| Compound | System | Functional | Remark | Result |
|---|---|---|---|---|
| SiBrI* → SiI* + Br* on the Si-terminated tetragonal MoSi2(112) surface | - | harmonic transition-state theory on optB88-vdW//rev-vdW-DF2 | the same calculation in rev-vdW-DF2 missed its lab check on barriers | log10 of the forward rate constant in s⁻¹ (200 °C) 10.4; log10 of the forward rate constant in s⁻¹ (300 °C) 10.8; log10 of the forward rate constant in s⁻¹ (400 °C) 11.0 |
| non-crystalline SiCN hydrogenated to 39 at.% H (cell formula Si36N22C28H54) | reaction Si-CH3 + NH3 → Si-NH2 + CH4 of one molecule with one Si-CH3 bond, at one 1.85 Å bond picked for a low product, with the attacked Si bonded to 2 N and 2 C, and the leaving C to 3 H and 1 Si at angles of 108°, 110° and 114° to the bond, before the molecule comes | r2SCAN+rVV10 | the glass is a bond-switching model | Bader charge of the attacked Si 2.96 e; Bader charge of the leaving C -0.75 e |
| neutral Mo atom interacting with a neutral In atom in vacuum | lowest electronic state found, the interaction energy over the bare nuclei's repulsion | scalar-relativistic r2SCAN | not checked against measurements | screening function (0.35 Å apart) 0.0969; screening function (0.4 Å apart) 0.0759; screening function (0.45 Å apart) 0.0609; screening function (0.5 Å apart) 0.0500; screening function (0.6 Å apart) 0.0345; screening function (0.7 Å apart) 0.0236 |
| Ta-O scission by HOAc (aqueous, Ta2O5 modeled as the cluster TaO(OH)2-OTaO(OH)2) | 3 further explicit waters, etchant at 1 mol/L, a path on which the metal first binds the new group | PBE0-D3(BJ)/SMD//B3LYP-D4 | this method missed its lab check; includes the metal's uptake of water; the metal may hold too few waters; forms with a further bridge, which can be much lower, were left out | Gibbs energy of the reactant complex relative to the separated reactants (25 °C) -47.1 kJ/mol; Gibbs energy of the first transition state relative to the separated reactants (Ta-O forms, 25 °C) -39.9 kJ/mol; Gibbs energy of the first intermediate relative to the separated reactants (with the bond whole and a new group other than water on the metal, 25 °C) -80.1 kJ/mol; Gibbs energy of the second transition state relative to the separated reactants (H transfer, 25 °C) -67.1 kJ/mol; Gibbs energy of the second intermediate relative to the separated reactants (with the bond whole and a new group other than water on the metal, 25 °C) -66.0 kJ/mol; Gibbs energy of the third transition state relative to the separated reactants (Ta-O breaks, 25 °C) -8.6 kJ/mol |